Calculated properties

crystal & space group & case & method & remark & result \\
\hline
ordered In0.25Al0.75As & P-43m & C_{In}, ordered phase of the alloy & r2SCAN with HSE06 band edges & this method missed its lab check & donor level (+1/0) above E_v 1.30 eV; donor level (+1/0) below E_c 0.85 eV; acceptor level (0/-1) above E_v 1.67 eV; acceptor level (0/-1) below E_c 0.48 eV \\
wurtzite AlN & P63mc & C on N's site next to S on N's site, in its lowest form at each charge & DFT-r2SCAN & its two charges lie on unlike sites or axes; not checked against measurements & donor level (+1/0) above E_v 0.87 eV; pressure coefficient of the (+1/0) transition level relative to the valence band maximum 2 meV/GPa; ∂(E_CBM − ε(+1/0))/∂P 40 meV/GPa \\
galena (lead sulfide) & Fm-3m & Si_{i} & DD-RSH-CAM + a hydrogenic model with r2SCAN's band mass & a lower state may be missing; spin-orbit coupling matters here, and is left out; this method missed its lab check & double donor level (+2/+1) above E_v 0.59 eV; double donor level (+2/+1) below E_c 0.00 eV; donor level (+1/0) above E_v 0.59 eV; donor level (+1/0) below E_c 0.00 eV \\
cassiterite (tin dioxide) & - & V_{O}, total spin moment of 0 μB in the +2 charge state and 1 μB in the +1 charge state & DD-r2SCAN & - & double donor level (+2/+1) above E_v 3.00 eV; double donor level (+2/+1) below E_c 0.99 eV \\
InAl3P4 & P-43m & interstitial F, an ordered alloy & DFT-HSE06 & a lower state may be missing; the host's gap may be too narrow; this method missed its lab check & transition level (+1/-1) above E_v 0.57 eV; transition level (+1/-1) below E_c 1.84 eV \\
additional calcium atom in the amorphous Si2N2O matrix & - & lowest-energy site per supercell, averaged over supercells & DFT-r2SCAN & not checked against measurements; a learned potential made the glass; the guest binds to a flaw of the glass in some cells; a charge between them is left out, as it didn't stay on the guest & transition level (+2/0) above E_v 1.41 eV \\
sphalerite (zinc sulfide) & - & Sb_{Zn} & DFT-HSE06 & the host's gap may be too narrow & double donor level (+2/+1) above E_v 0.55 eV; double donor level (+2/+1) below E_c 2.83 eV; donor level (+1/0) above E_v 2.24 eV; donor level (+1/0) below E_c 1.14 eV; acceptor level (0/-1) above E_v 2.94 eV; acceptor level (0/-1) below E_c 0.44 eV \\
As substituting for Se in free-standing monolayer 1T-SnSe2 & - & - & dielectric-dependent range-separated hybrid r2SCAN & the same atoms are lower as another defect; one charge is never the lowest in HSE06 (negative U); such values missed their lab check & donor level (+1/0) above E_v 1.36 eV; donor level (+1/0) below E_c 1.00 eV; Fermi-level position of the +1/0 charge-state transition, with the vacuum level as zero -5.68 eV \\